Simulation summary

compound	case	functional	remark	result
a-InGaZnO (In:Ga:Zn = 1:3:2)	O atom (bonded to 3 Ga; 3.73 Å from the defect) at interstitial H (charge +1; as a hydroxyl; nearest metals Ga at 2.5 Å, In at 2.6 Å, Zn at 2.7 Å, Ga at 2.9 Å and Ga at 3.3 Å)	LAK on r2SCAN geometries	such values missed their lab check; a learned potential made the glass	electric quadrupole coupling constant C_Q of the O-17 nucleus 4.70 MHz
amorphous oxide of In and Ga in the atomic ratio 1:1	O atom (bonded to 1 In and 2 Ga; to 2 In and 1 Ga without the defect; 3.49 Å from the defect) at interstitial H (charge -1; as H on metal; nearest metals Ga at 1.5 Å, In at 1.9 Å, In at 3.1 Å, Ga at 3.2 Å and Ga at 3.2 Å)	HSE06 on r2SCAN geometries	such values missed their lab check; a learned potential made the glass; usually not the lowest form at this charge	electric quadrupole coupling constant C_Q of the O-17 nucleus 5.39 MHz
amorphous In-Ga-Zn oxide (In:Ga:Zn = 2:2:1)	O atom (bonded to 1 In and 2 Ga at 1.82 to 2.30 Å), defect-free, quenched sample 1	r²SCAN	such values missed their lab check; a learned potential made the glass	electric quadrupole coupling constant C_Q of the O-17 nucleus 5.05 MHz; electric field gradient asymmetry parameter 0.25
a-InGaZnO₄	O atom (bonded to 2 In and 2 Ga; 3.04 Å from the defect) at an O vacancy holding one H (charge +1; as H on metal; the missing O was bonded to 2 In, 1 Ga and 1 Zn; nearest metals Ga at 2.0 Å, In at 2.3 Å, Zn at 2.3 Å, In at 2.4 Å and Zn at 3.3 Å)	HSE06 on r2SCAN geometries	such values missed their lab check; a learned potential made the glass	electric quadrupole coupling constant C_Q of the O-17 nucleus -2.71 MHz
a-InGaZnO (In:Ga:Zn = 3:2:1)	O atom (bonded to 1 In, 1 Ga and 1 Zn; to 2 In, 1 Ga and 1 Zn without the defect; 2.34 Å from the defect) at an O vacancy holding one H (charge +1; as H on metal; the missing O was bonded to 3 In and 1 Ga; nearest metals Ga at 2.1 Å, In at 2.2 Å, In at 2.3 Å, In at 2.6 Å and Zn at 3.6 Å)	LAK on r2SCAN geometries	such values missed their lab check; a learned potential made the glass	electric quadrupole coupling constant C_Q of the O-17 nucleus 5.33 MHz
amorphous In-Ga oxide (In:Ga = 3:1)	O atom (bonded to 3 In; 3.82 Å from the defect) at an O vacancy holding two H (charge +2; as one H on metal and a hydroxyl; the missing O was bonded to 2 In and 2 Ga; nearest metals Ga at 2.0 Å, In at 2.2 Å, Ga at 2.2 Å, In at 2.7 Å and Ga at 3.4 Å)	LAK on r2SCAN geometries	such values missed their lab check; a learned potential made the glass	electric quadrupole coupling constant C_Q of the O-17 nucleus 5.40 MHz
amorphous oxide of In and Zn in the atomic ratio 1:3	O atom (bonded to 2 In and 2 Zn; 3.95 Å from the defect) at an O vacancy (charge +2; the missing O was bonded to 1 In and 3 Zn; nearest metals Zn at 2.0 Å, Zn at 2.3 Å, In at 2.6 Å, Zn at 2.7 Å and Zn at 3.3 Å)	LAK on r2SCAN geometries	such values missed their lab check; a learned potential made the glass; the sign means little, as η is near 1	electric quadrupole coupling constant C_Q of the O-17 nucleus -2.22 MHz
amorphous In-Ga-Zn oxide (In:Ga:Zn = 1:1:2)	O atom (bonded to 1 In and 3 Zn; 2.40 Å from the defect) at interstitial H (charge -1; as a hydroxyl; nearest metals Zn at 2.3 Å, Zn at 2.5 Å, Zn at 2.6 Å, In at 2.9 Å and Zn at 2.9 Å)	LAK on r2SCAN geometries	such values missed their lab check; a learned potential made the glass; it may ionize in a larger cell; metals trap two of the electrons, and in HSE06 such forms are almost never as stable as charge +1; includes a lasting rearrangement of the glass	electric quadrupole coupling constant C_Q of the O-17 nucleus 1.46 MHz
amorphous In-Ga-Zn oxide (In:Ga:Zn = 5:1:3)	O atom (bonded to 2 In and 2 Zn; 3.21 Å from the defect) at an O vacancy holding one H (charge -1; as H on metal; the missing O was bonded to 3 In and 1 Zn; nearest metals In at 1.9 Å, Zn at 2.3 Å, In at 2.3 Å, In at 2.5 Å and In at 3.7 Å)	LAK on r2SCAN geometries	such values missed their lab check; a learned potential made the glass; it may ionize in a larger cell; metals trap two of the electrons, and in HSE06 such forms are almost never as stable as charge +1	electric quadrupole coupling constant C_Q of the O-17 nucleus 2.25 MHz
a-InGaZnO (In:Ga:Zn = 1:2:1)	O atom (bonded to 1 In, 1 Ga and 1 Zn at 1.86 to 2.24 Å), pristine structure from quench run 3	HSE06 on r2SCAN geometries	such values missed their lab check; a learned potential made the glass	electric quadrupole coupling constant C_Q of the O-17 nucleus 5.12 MHz
amorphous oxide of Ga and Zn in the atomic ratio 1:5	O atom (bonded to 4 Zn at 1.88 to 2.14 Å), pristine structure from quench run 1	r2SCAN with semicore states	such values missed their lab check; a learned potential made the glass	electric quadrupole coupling constant C_Q of the O-17 nucleus 2.43 MHz
a-InGaZnO (In:Ga:Zn = 3:1:1)	O atom (bonded to 2 In and 1 Ga; to 3 In and 1 Ga without the defect; 3.28 Å from the defect) at interstitial H (charge -1; as a hydroxyl; nearest metals In at 2.7 Å, In at 2.7 Å, In at 2.9 Å, In at 3.0 Å and Ga at 3.0 Å)	LAK on r2SCAN geometries	such values missed their lab check; a learned potential made the glass; metals trap two of the electrons, and in HSE06 such forms are almost never as stable as charge +1	electric quadrupole coupling constant C_Q of the O-17 nucleus 5.48 MHz